Computed values

the aqueous cleavage of the Si-C bond of Si(OH)3-CH2Cl (a cluster model of a low-k film, as made or after a plasma) by acid hydrolysis with H3O⁺ (3 more waters included explicitly, 1 mol dm⁻³ etchant, proceeds directly with no adduct) was studied in LC-ωPBE-D3(BJ)/SMD//B3LYP-D4 (remark: this method missed its lab check; probably too high, as the hydronium must stay beside the bond), where its free energy of activation ΔG_act (25 °C, max. rise from reactants or any prior minimum) equals 201.0 kJ/mol and its lg(k/s⁻¹) per bond from Eyring theory at 25 °C and c(etchant) = 1 mol/L equals -22.4.

Hf(OtBu)4 adsorbed on bare β-Mo2N(001) (non-dissociative adsorption, θ = 0.69 nm⁻²) was studied in r2SCAN+rVV10 (remark: the surface is metastable, as it has a lower form), where its d_min(O_ads-Mo_surf) equals 2.19 Å, its largest Δd(Hf-O) on adsorption equals 0.178 Å, its largest Δd(C-O) on adsorption equals 0.021 Å and its largest Δd(C-H) on adsorption equals 0.018 Å.

Cleavage through a sheet of Cr on Cu sites in the (111) plane of Cu (Fm-3m) (4.52 Cr per nm² or 1 per 4 primitive cells of the plane, neutral cell, cut between atomic planes 2.06 Å apart) was studied in r2SCAN+rVV10 on r2SCAN geometries (remark: not checked against measurements), where its change in rigid work of separation per Cr atom relative to the pure crystal equals -0.02 eV, its σ_max of the rigid traction–separation curve (estimated at the r²SCAN peak position) equals 23.9 GPa and its relative change in peak traction compared with the pure crystal, estimated at the r2SCAN peak opening equals -0.8 %.

Within HSE06 on r2SCAN geometries, Ti on Ga's site at the coherent twin boundary on (111) in GaSb (F-43m) (a rotation twin, charge +1) (remark: not checked against measurements) is found to have a dopant segregation energy at the site closest to the fault plane, taken from the side of the polar fault with the lower dopant energy, negative values meaning segregation is favored of -0.066 eV.

Within DD-RSH-CAM, the Se_O defect in quartz (SiO2) (P3221) (remark: the carriers may be the host's own; a charge may not be stable) is found to have a most positive stable charge of 2 e.

Within HSE06 hybrid DFT, the N_i defect in α-Al2O3 (R-3c) (charge state -3) is found to have a N–Al distance to the 2 nearest Al neighbors of 1.84 Å, a k_stretch(N–Al) for the 2 nearest Al atoms of 11.0 eV/Å², a 3rd shortest N–Al interatomic distance of 1.88 Å, a spring constant for stretching between nitrogen and the 3rd closest aluminum atom of 9.0 eV/Å², a distance between N and its 4th closest Al neighbour of 1.93 Å and a k_stretch(N–Al) for the 4th nearest Al of 5.5 eV/Å².

HNMe2 adsorbed on bare GaN(10-10) (non-dissociative adsorption, θ = 1.01 nm⁻²) was studied in rev-vdW-DF2//r2SCAN+rVV10 (remark: not checked against measurements), where its binding energy to the surface (negative if bound) equals -1.83 eV.

Within optB88-vdW//rev-vdW-DF2, the reaction CH3N* → CH3* + N* on Si-terminated tetragonal WSi2(112) (remark: not checked against measurements) is found to have a reaction energy E_rxn, non-interacting separate adsorbates of -0.83 eV.

Diffusion of the Zr_La-V_La complex in hexagonal La2O3 (path: the lowest for long-range travel within one plane, charge -2) was studied in r2SCAN meta-GGA (remark: a rival form or path lies close; not checked against measurements), where its activation energy for migration under hydrostatic strain, volume change -1.5% equals 1.906 eV, its activation energy for migration under hydrostatic strain, volume change +1.5% equals 1.719 eV, its migration energy at +2% biaxial strain in the (001) plane equals 1.658 eV, its lowest migration barrier over all orientations with uniaxial stress along [100] giving -1% strain equals 1.808 eV and its lowest migration barrier over all orientations with uniaxial stress along [100] giving +1% strain equals 1.821 eV.

Within HSE06 + Boltzmann transport with a constant mean free path, Sr10Al4Si6O (Immm) (r2SCAN structure, axes a < b < c) (remark: the same calculation in r2SCAN missed its lab check; the mean Hall coefficient's sign depends on the scattering that is assumed; so anisotropic that a polycrystal's value can lie far from the mean; numerically unsure, as it hardly conducts in one direction) is found to have a n_H(295 K) from the magnitude of the mean Hall coefficient of 0.139 ×10²² cm⁻³.

Within r2SCAN on r2SCAN+rVV10 geometries, a C atom (in C3H9AlNO; bonded to 3 H and C; one of 2 alike) of the adsorbed product of the step N-AlMe(OiPr)* + NH3 → N-Al(NH2)(OiPr)* + CH4 (earlier: AlMe2(OiPr) monomer binds at N-H and loses Me as CH4) on β-Si3N4(0001) surface with 6.0 NH2 and 6.0 NH groups per nm² (adsorbed at an areal density of 0.67/nm²) (remark: the product may have lower forms) is found to have a ground-state Bader charge of C of -0.07 e, an atoms-in-molecules (AIM) charge on C with the core vacancy present and its charge counted of -1.12 e, a change in adsorbate Bader electron population from the ground state to the core-hole state (overestimates electron transfer) of 0.10 and a highest minus lowest initial-state C 1s core-level shift (CLS) among like atoms of 0.10 eV.

Within DD-PBE0, missing oxygen atom in amorphous In-Ga-Zn oxide with In, Ga and Zn in the atomic ratio 3:2:1 (N = 174 atoms, sample 8, E_F − E_CBM = 0, with respect to ½O2) (remark: a learned potential made the glass; not checked against measurements) is found to have a formation energy of the most stable site plus percolation barrier for migration, charge +2 of 4.25 eV.

Within transition-state theory with Eckart tunneling on PBE0-D3(BJ)//ωB97X-D3(BJ), the gas-phase reaction HfCpCl3 + SiH(NH2)3 → HfHCl3 + Si(NH2)3(cyclo[CHCHCHCHCH]) (second reactant: a molecular model of a hydride on nitride; surface modeled: silicon nitride) (remark: not checked against measurements; another of the model's groups binds in the highest saddle, which may lie too low) is found to have a decadic logarithm of the reaction rate constant in cm³ per molecule per second at 100 °C in the high-pressure limit of -35.4, a decadic logarithm of the reaction rate constant in cm³ per molecule per second at 200 °C in the high-pressure limit of -30.5, a decadic logarithm of the reaction rate constant in cm³ per molecule per second at 300 °C in the high-pressure limit of -28.0 and a decadic logarithm of the reaction rate constant in cm³ per molecule per second at 400 °C in the high-pressure limit of -26.4.

Within RPBE ΔSCF on r2SCAN+rVV10 geometries, a Br atom (bonded to H, and to Ru of the surface; donating an H bond to O) of intact adsorbed HBr on Ru(0001) with a quarter monolayer of atomic oxygen adsorbed at hcp hollows in a (2×2) arrangement (adsorbed at an areal density of 0.99/nm²) (remark: at best metastable, as a reacted form is lower) is found to have a Br 3d5/2 core-electron binding energy (CEBE) from E_F on a scale anchored to one measured line of 70.54 eV.

The band of the antisymmetric deformation of CH3 bonded to C (2 modes per cell) at the reacting site after the step Si-H* + Si(nPr)Cl3 → Si-Si(nPr)Cl2* + HCl on Si(100)-(2×1), with one H on each dimer atom (1.2 nm² cell) was studied in DFT (PBEsol) (remark: the product may have lower forms), where its intensity-weighted mean harmonic frequency equals 1419 cm^-1.

the tetragonal polymorph of HfO2 (P42/nmc) (variable-cell relaxation to zero stress) was studied in r2SCAN meta-GGA, where its smallest of the three pseudocubic lattice parameters equals 5.058 Å, its length of the middle pseudocubic axis equals 5.058 Å and its longest pseudocubic axis equals 5.201 Å.

the dissociation of adsorbed Ti(C2H4)Br3 into adsorbed TiBr3 and C2H4 on the Al-terminated Al3Ti(110) surface was studied in optB88-vdW//rev-vdW-DF2 (remark: the same calculation in rev-vdW-DF2 missed its lab check), where its forward barrier E_a,fwd, referenced to the adsorbed reactant equals 0.50 eV.

Within HSE06 hybrid DFT, tetragonal (P42/nmc) Hf0.5Zr0.5O2 with In on 12.5% of the cation sites and compensating vacancies on 3.12% of the O sites (stress-free, one quasi-random Hf14Zr14In4O62 cell) (remark: not checked against measurements; the tetragonal cell is distorted, and is tetragonal only on average) is found to have a theoretical energy gap (counting any defect levels) of 4.90 eV.

The Ru_Zr defect in baddeleyite (ZrO2) was studied in r2SCAN with HSE06 band edges (remark: a further charge may be stable), where its q_min (lowest stable charge state) equals -4 e.

Within HSE06 ΔSCF on r2SCAN+rVV10 geometries, a Zr atom (bonded to 4 Cl, and to 2 O of the surface) of intact adsorbed ZrCl4 on amorphous InGaZnO4 with 6.9 OH per nm² (coverage 0.86 per nm²) (remark: not checked against measurements; one small patch, and a learned potential made the glass; the surface is metastable, as it has a lower form; a bond of the surface opens; less sure for a transition metal in a compound) is found to have a ΔBE(Zr 3d5/2) vs. gas-phase ZrCl4 (reference Zr bonded to 4 Cl) of -2.80 eV.

the Sigma 17 (223)[1-10] symmetric tilt CSL boundary in tantalum (BCC) was studied in r2SCAN meta-GGA (remark: not checked against measurements; may depend on the cell's size), where its work of separation equals 4.73 J/m^2.

Within ωB97M-V without VV10//ωB97X-D3(BJ), gaseous TiH4 (name: titanium tetrahydride) (remark: not checked against measurements) is found to have a static electronic polarizability (α_xx + α_yy + α_zz)/3 of 6.95 Å³.

Within one-shot HSE06 on r2SCAN+rVV10 orbitals and geometries, a free-standing (100) slab of tetragonal (P42/nmc) Hf0.5Zr0.5O2 with 8 cation layers (indices based on a 3.6 × 3.6 × 5.2 Å unit cell, alternating Hf/Zr layers, 2 substitution(s) of 2 F for one O per 37 Å² on each side) (remark: not checked against measurements) is found to have a bulk energy of the parent phase with respect to monoclinic P21/c bulk of 125.5 meV per cation.

Random vacancies on the N sublattice of HfN (Fm-3m) (N-site fraction 12%, overall site fraction 5.8/100, no phonons, direction-averaged) was studied in PBEsol + Kubo-Greenwood (remark: not checked against measurements), where its residual (zero-temperature) resistivity equals 67.6 μΩ-cm and its residual resistivity per unit defect concentration equals 12 μΩ cm per % of sites.